When the reaction SiCl4(g) + H* → SiCl3* + HCl(g) (exchange with a surface group; the two bonds swap partners) at a surface Si atom on H-terminated Si(110) (periodic surface cell, 1.25 nm²) is calculated with transition-state theory on rev-vdW-DF2//r2SCAN+rVV10 (remark: not checked against measurements; another reaction may be faster), the common logarithm of the barrier-crossing frequency per free site, in s⁻¹, from the gas at 1 Torr and 400 °C is -15.0, the common logarithm of the barrier-crossing frequency per free site, in s⁻¹, from the gas at 1 Torr and 600 °C is -10.9, the common logarithm of the barrier-crossing frequency per free site, in s⁻¹, from the gas at 1 Torr and 800 °C is -8.3, the common logarithm of the barrier-crossing frequency per free site, in s⁻¹, from the gas at 1 Torr and 1000 °C is -6.5, the lg(k/s⁻¹), adsorbed state → TS, at 400 °C is -6.1 and the lg(k/s⁻¹), adsorbed state → TS, at 600 °C is -1.8.